## Ar at the coincidence interface of Mo(110) with bcc Ta(110), substituting on the most compressed Mo site, one solute atom per 0.63 nm², matched at 9:8 surface cells, rotated by 19.5°, Ta strained by 1.1% and 1.1%
r2SCAN results
remark: not checked against measurements; an idealized interface, with no sites tried inside the Ta; an atom of the conductor has entered the other material
solute segregation energy, referenced to a substitutional site in bulk Mo (negative values favour segregation): 0.03 eV

## Ga at the Σ11 (332)[1-10] symmetric tilt grain boundary in bcc Mo, substituting for Mo 3.8 Å from the boundary plane, one solute atom per 0.93 nm²
r2SCAN results
remark: this method missed its lab check
solute segregation energy, referenced to a substitutional site in bulk Mo (negative values favour segregation): 0.04 eV

## Be at the Mo(001)/TiN(001) coincidence interface, interfacial solute density of one atom per 0.79 nm², 8:9 surface cells in coincidence at 45°, TiN side strained by -0.7% and -0.7%
RPBE results
remark: not checked against measurements; an idealized interface, with no sites tried inside the TiN
minimum segregation energy over all sites, relative to a substitutional site in bulk Mo (negative if bound): -1.90 eV

## Fe segregant at the O-terminated Mo(110)/SiO2(0001) coincidence interface (SiO2 as α-quartz), lowest-energy interstitial site, 1 solute per 1.19 nm², 17:6 surface-cell coincidence, twist 4.7°, SiO2 strain -0.9% and -4.3%
r2SCAN results
remark: not checked against measurements; an idealized interface, with no sites tried inside the SiO2; the partner has distorted
solute segregation energy, referenced to a substitutional site in bulk Mo (negative values favour segregation): -0.59 eV

## Mn at the coincidence interface of Mo(110) with two sheets of graphene, one solute atom per 1.12 nm², matched at 16:22 surface cells, rotated by 6.2°, graphene strained by -0.1% and -2.6%
r2SCAN+rVV10 results
remark: not checked against measurements; an idealized interface, with no sites tried inside the graphene
minimum segregation energy over all sites, relative to a substitutional site in bulk Mo (negative if bound): -0.63 eV

## S at the Mo(110)/N-terminated wurtzite AlN(000-1) coincidence interface, interfacial solute density of one atom per 0.84 nm², 6:5 surface cells in coincidence at 19.5°, AlN side strained by 1.4% and -0.6%
r2SCAN results
remark: not checked against measurements; an idealized interface, with no sites tried inside the AlN
minimum segregation energy over all sites, relative to a substitutional site in bulk Mo (negative if bound): -2.51 eV

## interfacial Ni at coincident Mo(110)/Ti(0001), one solute atom per 1.05 nm², with Ti strained 1.4% and -0.6% to fit a 15:14 surface-cell match at 0.4° rotation
PBEsol results
remark: not checked against measurements; an idealized interface, with no sites tried inside the Ti; the partner has distorted; may depend strongly on the coverage
minimum segregation energy over all sites, relative to a substitutional site in bulk Mo (negative if bound): -2.12 eV